Simulation summary

Crystal	Symmetry	System	Functional	Remark	Result	measured
GeSiO4	P-6m2	-	DFT (PBE)	-	E_f -2.14 eV per atom	-
indium phosphide (InP)	-	-	DFT (PBE)	-	calculated smallest valence-to-conduction band gap at the same k-point 0.444 eV	band gap = 1.35 eV (300 K)
lithium vanadium oxide (LiVO2)	R-3m	under uniaxial strain of -3% in the [0001] direction, other dimensions fixed	DFT (PBEsol)	-	density of states within about 0.2 eV of the Fermi energy 0.508 states/eV per atom; mean Fermi velocity ⟨v_F⟩ 2.894 10⁵ m/s; ΔE vs. the undeformed cell 7.142 meV/atom; σ (uniaxial, tension positive) -8.917 GPa	-
Ge1 Si5	Pm	-	DFT (PBEsol)	-	effective mass of electrons 0.32 m₀	-
delafossite CuRhO2	R-3m	ε_biax = +3% in the (0001) plane	DFT (PBEsol)	-	calculated smallest valence-to-conduction band gap at the same k-point 1.129 eV	-
scandium indium yttrium nitride (Sc4In3YN8)	Pm	-	DFT (r2SCAN)	doubtful	effective mass of electrons 0.46 m₀	-
Zr-Ti-Fe-Ni compound ZrTi2FeNi2	P2_1/m	+2% (001) biaxial strain, out-of-plane dimension fixed	DFT (PBEsol)	-	density of states within about 0.4 eV of the Fermi energy 0.801 states/eV per atom; ΔE vs. the undeformed cell 11.53 meV/atom; mean biaxial stress (tension positive) 6.662 GPa	-
rhenium manganese indium carbide (Re3Mn3In2C2)	P4mm	-	DFT (r2SCAN)	not the ground state	density of states within about 0.2 eV of the Fermi energy 0.613 states/eV per atom; spin polarisation in the vicinity of the Fermi level -32.32 %; largest on-site spin moment 3.167 μB	-